Relaxed structures from a DFT study of these cases:
- MoO2Cl2 adsorbed on a full inhibitor layer of pyridine (bound by pyridine → C5H4N* + ½ H2; 5.2 per nm²) on bare cubic TaN(100), distorted
- the reaction MoO2Cl2 → MoOCl2* + O* at a full inhibitor layer of pyridine (bound by pyridine → C5H4N* + ½ H2; 5.2 per nm²) on bare cubic TaN(100), distorted
- the reaction MoO2Cl2 → MoO2Cl* + Cl* at a full inhibitor layer of pyridine (bound by pyridine → C5H4N* + ½ H2; 5.2 per nm²) on bare cubic TaN(100), distorted
- the reaction [C5H4N]* + MoO2Cl2 → Cl* + [C5H4N]MoO2Cl* at a full inhibitor layer of pyridine (bound by pyridine → C5H4N* + ½ H2; 5.2 per nm²) on bare cubic TaN(100), distorted
- MoO2Cl2 adsorbed on a full inhibitor layer of pyridine (bound by pyridine → C5H4N* + ½ H2; 5.2 per nm²), less one molecule per cell, on bare cubic TaN(100), distorted
- the reaction MoO2Cl2 → MoO2Cl* + Cl* at a full inhibitor layer of pyridine (bound by pyridine → C5H4N* + ½ H2; 5.2 per nm²), less one molecule per cell, on bare cubic TaN(100), distorted

They can include metastable forms and reference structures, such as a clean host or a free molecule. Learned potentials proposed many of the starting structures, and made any amorphous part.

A slab (C35Cl2H28MoN55O2Ta48, net moment 1.3 μB), relaxed in r2SCAN+rVV10 with the first 32 atoms held:
171
Lattice="12.4087 0 0 0 12.4087 0 0 0 27.5" pbc="T T F"
N 0 0 6
N 3.102 0 6
N 6.204 0 6
N 9.306 0 6
Ta 1.551 1.551 6
Ta 4.653 1.551 6
Ta 7.755 1.551 6
Ta 10.858 1.551 6
N 0 3.102 6
N 3.102 3.102 6
N 6.204 3.102 6
N 9.306 3.102 6
Ta 1.551 4.653 6
Ta 4.653 4.653 6
Ta 7.755 4.653 6
Ta 10.858 4.653 6
N 0 6.204 6
N 3.102 6.204 6
N 6.204 6.204 6
N 9.306 6.204 6
Ta 1.551 7.755 6
Ta 4.653 7.755 6
Ta 7.755 7.755 6
Ta 10.858 7.755 6
N 0 9.306 6
N 3.102 9.306 6
N 6.204 9.306 6
N 9.306 9.306 6
Ta 1.551 10.858 6
Ta 4.653 10.858 6
Ta 7.755 10.858 6
Ta 10.858 10.858 6
N 1.537 4.476 8.047
N 4.648 4.839 8.047
N 4.681 7.562 8.042
Ta 2.916 0.012 8.147
Ta 9.115 0.011 8.119
N 4.643 1.372 8.093
N 10.879 1.374 8.089
N 1.555 1.741 8.087
N 7.704 1.713 8.08
Ta 9.468 3.087 8.111
N 7.725 4.453 8.061
N 10.89 4.808 8.092
Ta 9.109 6.185 8.136
N 10.87 7.57 8.052
N 1.545 7.944 8.076
N 7.746 7.888 8.123
Ta 9.447 9.271 8.136
N 1.561 10.657 8.055
N 7.756 10.694 8.096
N 4.625 11.045 8.064
N 10.841 11.02 8.09
Ta 0.163 0.002 8.227
Ta 3.272 3.116 8.175
Ta 2.938 6.219 8.173
Ta 6.371 6.192 8.171
Ta 3.282 9.277 8.193
Ta 6.048 9.303 8.171
Ta 6.024 3.102 8.291
Ta 12.271 3.088 8.308
Ta 0.177 6.211 8.26
Ta 12.259 9.305 8.27
Ta 6.32 12.397 8.308
N 9.267 3.089 10.239
N 9.323 12.339 10.246
N 3.145 0.029 10.309
Ta 7.731 1.467 10.342
Ta 10.795 1.622 10.301
N 3.033 3.081 10.344
Ta 4.721 4.595 10.341
Ta 1.57 4.689 10.283
Ta 10.886 4.661 10.287
N 3.211 6.201 10.349
N 9.325 6.293 10.253
Ta 4.61 7.9 10.345
Ta 10.863 7.859 10.27
N 6.298 9.203 10.309
N 3.015 9.347 10.317
N 9.226 9.258 10.297
Ta 4.728 10.847 10.298
Ta 1.494 10.899 10.29
Ta 10.937 10.867 10.335
N 12.29 0.024 10.427
Ta 1.456 1.417 10.423
Ta 4.682 1.683 10.361
Ta 7.838 4.677 10.351
N 6.253 6.245 10.422
Ta 1.515 7.58 10.442
Ta 7.661 10.839 10.365
N 6.347 3.107 10.464
N 12.309 6.189 10.467
N 0.097 9.257 10.54
N 6.131 0.056 10.619
N 0.022 3.094 10.613
Ta 7.842 7.659 11.057
N 10.126 4.719 12.338
O 7.738 10.726 12.333
C 8.587 1.389 12.389
N 9.948 1.595 12.375
C 4.748 3.868 12.422
C 8.75 4.641 12.398
N 1.669 5.261 12.356
N 10.578 7.956 12.391
C 4.47 8.757 12.407
N 4.721 10.107 12.359
N 1.604 11.542 12.362
C 1.502 0.502 12.514
N 4.608 2.491 12.455
C 1.593 6.626 12.539
C 9.244 7.717 12.728
O 6.808 7.94 12.708
Cl 10.796 10.983 12.729
H 0.009 8.612 12.911
H 1.933 3.36 13.056
H 1.849 9.666 13.142
H 11.929 4.916 13.308
C 11.465 8.303 13.305
H 5.354 11.804 13.332
H 11.705 1.767 13.417
C 1.793 4.388 13.363
C 1.693 10.707 13.401
C 10.647 1.574 13.514
C 10.869 4.78 13.454
Mo 7.774 9.324 13.513
C 4.991 10.798 13.483
H 4.237 0.802 13.575
H 6.914 0.923 13.627
C 7.982 1.103 13.609
C 4.466 1.857 13.626
C 4.893 4.533 13.64
H 5.089 5.598 13.618
H 7.122 4.307 13.733
C 8.188 4.454 13.663
H 4.057 7.142 13.736
C 4.287 8.193 13.675
C 1.435 0.95 13.84
C 1.597 7.03 13.882
H 1.329 2.005 14.045
C 8.991 7.567 14.146
H 1.574 8.082 14.123
H 8.101 7.033 14.475
C 10.075 1.29 14.739
C 10.329 4.651 14.714
C 1.754 4.775 14.685
C 11.226 8.256 14.681
C 4.843 10.256 14.743
C 1.626 11.134 14.71
C 8.714 1.03 14.785
C 4.573 2.496 14.849
C 8.958 4.438 14.813
C 4.432 8.927 14.837
C 1.474 0.088 14.928
C 4.833 3.862 14.854
C 1.642 6.136 14.943
C 10.003 7.807 15.094
H 12.004 8.541 15.376
H 1.838 4.039 15.474
H 1.702 10.424 15.523
H 10.696 1.26 15.625
H 10.976 4.69 15.581
H 5.075 10.85 15.615
H 8.232 0.77 15.719
Cl 7.989 10.119 15.734
H 4.461 1.925 15.762
H 8.491 4.272 15.779
H 4.963 4.398 15.788
H 4.289 8.462 15.807
H 1.402 0.481 15.937
H 1.613 6.504 15.963
H 9.78 7.665 16.145
